Within DD-PBE0 on HSE06 geometries, a S dopant on an O site in monoclinic InGaZnO₄ (space group P2/m, #10) (Ga and Zn ordered in rows, charge +1, spin 1/2, on the O site with 2 Ga and 2 Zn at a mean 2.03 Å, about Cs symmetry, nucleus: In with 6 O at 2.14 to 2.24 Å, 4.64 Å from the atom with the most spin, mean of 2 alike) (remark: this charge is never the stable one; the isotropic part lacks core polarization) is found to have a Fermi contact hyperfine parameter a of ¹¹⁵In of -23.0 MHz and a b(¹¹⁵In) (A∥ = a + 2b) of 0.67 MHz.
Within ωB97M-V//r2SCAN+rVV10, the reaction O-Hf(NEt2)3* + NH3 → O-Hf(NH2)(NEt2)2* + HNEt2 (co-reactant's ligand exchange; following O-H* + Hf(NEt2)4 → O-Hf(NEt2)3* + HNEt2; the grafted Hf is bonded to one O and one OH of the surface) on α-cristobalite SiO2(101) with 4.9 single silanols per nm² (1.63 nm² cell) (remark: r2SCAN+rVV10 missed its lab check on barriers; a higher saddle may lie on the way; a lower path may exist) is found to have a forward reaction barrier from the adsorbed state of 1.21 eV, a ΔETS with reactants at infinite separation as reference of 0.55 eV and a ΔE‡_rev (adsorbed products) of 0.66 eV.